Compound, Symmetry, Functional, Remark, Result
InIBr, C2, r2SCAN+rVV10 shifted to the HSE06 gap, -, a-axis refractive index at 589 nm 2.13; b-axis refractive index at 589 nm 2.26; refractive index along c* at a wavelength of 589 nm 2.38
Ca2RhIr3Ga4, P-4m2, r2SCAN, -, elastic stiffness C11 172 GPa; elastic stiffness C12 89.9 GPa; elastic stiffness C13 116 GPa; elastic stiffness C33 180 GPa; elastic stiffness C44 32.5 GPa; elastic stiffness C66 39.9 GPa
Ca6Mg5Ag intermetallic, "Cmmm, No. 65", r2SCAN, -, plasma energy 4.63 eV; root mean square (RMS) electron velocity on the Fermi surface 5.77 ×10⁵ m/s; ρ·λ 14.3 ×10⁻¹⁶ Ω m²; minimum plasma frequency 4.32 eV; maximum Drude plasma frequency 5.18 eV; ρλ product along the best axis 12.0 ×10⁻¹⁶ Ω m²
SrYMg2Ni8 intermetallic, "R3m, No. 160", r2SCAN, "metallic, and in good metals electrons carry most of the heat", B/G 2.25; longitudinal wave speed c_L 5.27 km s⁻¹; shear sound velocity 2.78 km s⁻¹; v_m 3.11 km s⁻¹; T_Debye 381 K; minimum lattice thermal conductivity 1.0 W/mK
TaSbF10, P-1, r2SCAN+rVV10, -, elastic stiffness C45 0.2 GPa; elastic stiffness C46 0.5 GPa; elastic stiffness C56 0.6 GPa
Fe4Co3, R-3m, r2SCAN, -, total magnetic moment per atom 2.39 μ_B/atom
lanthanum yttrium phosphide LaY3P4, "Cmmm, No. 65", r2SCAN, -, density of states at the Fermi level 0.064 per eV per atom
Ba2Au3In4Sn, P-4m2, r2SCAN, -, avg. Bader charge (Ba) 1.30 e; avg. Bader charge (Au) -1.11 e; avg. Bader charge (In) 0.25 e; avg. Bader charge (Sn) -0.26 e